DFT results

At the MS-B86bl level, orthorhombic ZrSnTe4 (space group Cmc2_1) (remark: doubtful: it includes the strain energy of another functional's geometry) shows an E_f of -0.57 eV per atom. At the r2SCAN level, Br on the Cl site (Br_Cl) in orthorhombic CrFCl2 (space group Immm) (1/16 substitution) shows a net spin magnetic moment per cell of 0.000 μB and a largest atomic spin magnetic moment of 2.530 μB. According to HISS, the (100) facet of tetragonal MgZn3O4 (space group I4/mmm) (thickness t = 10.6 Å) has an electron affinity χ of 2.45 eV. According to PBEsol, the (010) facet of orthorhombic Ca2PtP (space group Amm2) (thickness t = 4.3 Å) has an electronic density of states near the Fermi level (within about 0.2 eV) of 0.725 states/eV per atom. According to PET-OMat-S (machine-learned potential), the (100) facet of orthorhombic Ag7Cu (space group Cmmm) (thickness t = 15.5 Å) has a surface energy σ of 0.86 J/m². According to r²SCAN+D3(BJ), a neutral vacant O site (Va_O) (site 4 of 4) in monoclinic CaSb2O4 (space group C2/m) (vs. pure elements, 28 atoms/cell) has a formation energy of 4.12 eV. At the r²SCAN+SOC level, Si on the Ge site (Si_Ge) in tetragonal Y4Ge2N (space group I4/mmm) (1/10 substitution) (remark: doubtful: it includes the strain energy of another functional's geometry) shows a substitutional energy of 0.40 eV. According to r²SCAN-L, Ba2ZnSi2O7 (space group C2/c) (remark: doubtful: it includes the strain energy of another functional's geometry) has an E_f of -2.89 eV per atom.